DFT results

With DFT-HSE06, we obtain for Ag on Si's site in diamond cubic Si [Fd-3m] (charge -2, spin 1/2, about C1 symmetry, nucleus: Si with 4 Si at 2.34 to 2.37 Å, 5.92 Å from the atom with the most spin) a N↑ − N↓ in the atom's Voronoi cell of 0.022 electrons, a spin-up minus spin-down s occupation in the atom's PAW sphere of 0.002 electrons, a spin-up minus spin-down p occupation in the atom's PAW sphere of 0.007 electrons and a d-orbital spin population in the atom's PAW sphere of 0.001 electrons.